Compound  Space group  Case  Functional  Result  lab value
cubic YOH  F-43m  -  GGA-PBEsol  volume 12.0 Å3/atom  -
V (vanadium metal)  Im-3m  -  GGA-PBEsol  C44 20.53 GPa; νH 0.416; longitudinal sound speed in the polycrystalline material 6.122 km s⁻¹; transverse elastic wave velocity in the polycrystal 2.320 km s⁻¹; elastic-constant Debye temperature TD 333.6 K  C44 = 42.6 GPa (bcc, 298 K), Poisson's ratio = 0.365 (bcc), longitudinal speed of sound = 6000 m/s (bcc), transverse speed of sound = 2.756 km/s (bcc, polycrystal, powder-sintered, textured), Debye temperature = 390 K
IrGe4  P3121  -3% biaxial strain in the (0001) plane  r²SCAN  D(E) averaged from about 0.4 eV below to about 0.4 eV above EF 0.225 states/eV per atom; E(ε) − E(0) 25.38 meV per atom; average in-plane normal stress (+ tensile, − compressive) -8.099 GPa  -
CuZr2Hf  P4/mmm  -  MS-PBEl  formation energy -0.11 eV atom⁻¹  -
WMo3S4Te4  P-6m2  -  SevenNet-0+D3(BJ) (machine-learned potential)  formation energy -0.61 eV atom⁻¹  -
AlVTi  I4mm  -  r²SCAN  theoretical energy band gap 0.00 eV  -
Ag2Ir2Ca3SrN2  Pmma  -  PET-MAD-S 1.6 (machine-learned potential)  formation energy -0.58 eV atom⁻¹  -
CuLu5Se6S2  R3m  -  PET-MAD-S 1.6 (machine-learned potential)  volume 25.7 Å3/atom  -